DFT (r2SCAN) run on TiRuAl2 (F-43m, No. 216), (111) in-plane biaxial strain of +2.25%, no out-of-plane cell relaxation finished: hole mass (harmonic mean over directions) = 0.590 m_e, energy relative to the unstrained cell = 17.59 meV/atom, mean in-plane stress, positive in tension = 8.608 GPa
HSE06+BSE run on CaZrN2O8 (P-3, No. 147) finished: binding energy of the lowest direct exciton = 1.142 eV, energy of the lowest bright exciton = 3.869 eV, refractive index at 589 nm with excitons = 1.982
hybrid DFT (HSE06) run on SrCaIr2Al6 (Amm2, No. 38) finished: volume = 20 Å³ per atom
PET-MAD-S 1.6 (machine-learned potential) run on CuInBr4 (I-4) finished: lowest optical phonon at the zone centre (negative if imaginary) = 46.90 cm⁻¹
WC run on CrMn3Ni2 (Amm2, No. 38), +2.4% equibiaxial strain in (001) finished: calculated band gap = 0.0 eV
AM05 run on Ta6InBi (Pm-3, No. 200) finished: density of states within about 0.2 eV of the Fermi level = 1.218 states/eV per atom
DFT (r2SCAN) run on CaCoRuGe2 (I-4m2, No. 119), [001] axis strained uniaxially by +2.4% finished: volume = 17 Å³ per atom
SevenNet-0 (machine-learned potential) run on BaHgSn (P6_3/mmc, No. 194) finished: energy of formation = -0.6 eV per atom
DFT-PBEsol run on SrCuNi2F8 (Cmmm, No. 65) finished: volume = 13 Å³ per atom
r²SCAN+D3(BJ) run on HfSbS4 (C2/m, No. 12) finished: density of states within about 0.2 eV of the Fermi level = 0.288 states/eV per atom
TASK run on Ga2CS (I-42d, No. 122) finished: hole mass (harmonic mean over directions) = 0.362 m_e
DFT-PBEsol run on Mn2CuPd6 (Fmmm, No. 69) finished: density = 10.71 g/cm³, mean distance to the nearest neighbour = 2.603 Å, lattice constant a = 3.909 Å, lattice constant b = 10.98 Å, lattice constant c = 11.73 Å, mean distance from the Cu site to its 12 nearest neighbours = 2.658 Å
HSE06+D3(BJ) run on VSn3S7Se (P3m1, No. 156), -2% equibiaxial strain in (0001) finished: largest spin moment on one atom = 1.151 μB
M05-2X run on BaPdCl6 (R-3m, No. 166) (remark: doubtful: the run may have ended in a false, metastable or unconverged electronic or spin state) finished: calculated smallest direct gap = 4.386 eV
DFT (LDA) run on Hf9Pd11 (I4/m), at 4 GPa finished: density of states within about 0.4 eV of the Fermi level = 0.741 states/eV per atom
vdW-DF-cx run on Ta4MoSe10 (Cm) (remark: doubtful: it includes the strain energy of another functional's geometry) finished: energy of formation = -0.8 eV per atom
PBEsol+D3(BJ) run on δ-K3AlF6, optimized from an Immm cell finished: energy of formation = -3.3 eV per atom [measured: K3AlF6 (I41/a): formation enthalpy -3326.3 kJ/mol (298 K)]
DFT (r2SCAN) run on NaAgRuCl6 (P312, No. 149) finished: density = 3.383 g/cm³, mean distance to the nearest neighbour = 2.433 Å, lattice constant a = 6.557 Å, lattice constant c = 5.861 Å, mean distance from the Na site to its 6 nearest neighbours = 2.835 Å
DFT-PBEsol run on HgCoC4N4Se4 (I-4, No. 82), +0.8% equibiaxial strain in (001) (remark: doubtful: it relaxed to a cell whose proportions differ from the given one's by over 8%) finished: calculated band gap = 0.9 eV
DFT-PBEsol run on Au5CoCu4Bi2 (Cm, No. 8) (remark: not the ground state) finished: energy of formation = 0.1 eV per atom
r²SCAN+rVV10 run on ordered SnS0.75Se0.25 (Amm2, No. 38) finished: density = 5.482 g/cm³, mean distance to the nearest neighbour = 2.607 Å, lattice constant a = 8.226 Å, lattice constant b = 4.115 Å, lattice constant c = 11.63 Å, mean distance from the Sn site to its 5 nearest neighbours = 2.860 Å
vdW-DF-C09 run on C6H8N2O2S (P2_1/c, No. 14) (remark: doubtful) finished: hole mass (harmonic mean over directions) = 4.059 m_e
HSE12s run on TbPtC2 (Amm2, No. 38), [100] axis strained uniaxially by +2% finished: calculated band gap = 0.0 eV
DFT (r2SCAN) run on Hf2V6SiGe3 (C2, No. 5) finished: density = 8.341 g/cm³, mean distance to the nearest neighbour = 2.530 Å, lattice constant a = 8.589 Å, lattice constant b = 8.249 Å, lattice constant c = 5.106 Å, β of the conventional cell = 90.03 °